Calculated properties

* cubic LiScIrSb (F-43m): HSE06 calculated smallest valence-to-conduction band gap at the same k-point 1.553 eV, hole effective mass (harmonic mean over directions) 0.275 m₀
* tetragonal LiBr (P42/mnm), Te_Br, 1 in 16: r2SCAN substitution energy E_sub 3.21 eV
* (001) orthorhombic MnAl2Ge surface (Cmcm), 3.9 Å film: PBEsol WF 3.80 eV
* (001) monoclinic ZnWO4 surface (P21/c), 7.7 Å film: PBEsol surface energy σ 0.95 J m-2